Computed values

According to HSE06 ΔSCF on r²SCAN+rVV10 geometries, an O atom (bonded to C) of intact adsorbed CO on clean GaAs(110) (surface concentration Γ = 0.74 nm⁻²) (remark: not checked against measurements; less sure, as electrons probably drifted into a level that the hole pulls down) has an O 1s XPS chemical shift referenced to the O atom bonded to C in the free CO molecule of -3.10 eV. At the harmonic transition-state theory on rev-vdW-DF2 level, the reaction Ru(CH2CHCHCH2)(PhEt)* → Ru(cyclo[C(CHCH3)CHCHCHCHCH])(CH2CHCHCH2)* + H* on Ru(0001) precovered with 7.5 O per nm² (1.59 nm² cell, PhEt: ethylbenzene) (remark: this method missed its lab check on clean surfaces' barriers; an adsorbate's ring lies on the surface, and has nearly left its metal; an adsorbed state may be short-lived; may be too fast, as any rise to the separated fragments isn't counted) shows a log10 of the forward rate coefficient in s⁻¹ at 200 °C of 10.2, a log10 of the forward rate coefficient in s⁻¹ at 300 °C of 10.6 and a log10 of the forward rate coefficient in s⁻¹ at 400 °C of 11.0. According to HISS, Ba on Hf's site next to a vacancy of O in monoclinic HfO2 (P21/c) (on the O site with 3 Hf neighbours at a mean 2.08 Å, net spin 0 μB at charge 0 and 1 μB at charge -1) (remark: such values missed their lab check) has a Franck–Condon energy E_FC in final charge state 0, from the ground-state geometry of initial charge state -1 of 1.40 eV, a Huang–Rhys factor in charge state 0, starting from the geometry of charge state -1 of 53, an effective phonon frequency ħΩ for charge state 0 in the 0/-1 configuration coordinate diagram of 22 meV, a Franck–Condon energy E_FC in final charge state -1, from the ground-state geometry of initial charge state 0 of 1.45 eV, a Huang–Rhys factor in charge state -1, starting from the geometry of charge state 0 of 49 and an effective phonon frequency ħΩ for charge state -1 in the 0/-1 configuration coordinate diagram of 26 meV. At the HSE06 band edges on the r²SCAN+rVV10 line-up level, a shorted capacitor of polar (Pca21) Hf0.5Zr0.5O2 (111) between Pt(111) electrodes (6 cation planes thick, ordered alloy, fcc Pt strained to fit the film, abrupt single-domain model, polarization counted from cubic fluorite, with Ta in place of all the outermost cations and 1/2 O added for each outermost cation at its top interface, polarized toward the top interface) (remark: this method missed its lab check; an electrode reconstructed) shows a Schottky barrier for electrons Φ_Bn (P away from the contact) of 2.69 eV, a Φ_n (P pointing toward the interface) of 2.41 eV, a Schottky barrier for holes Φ_Bp (P away from the contact) of 3.05 eV and a p-type SBH (polarization into the interface) of 3.33 eV.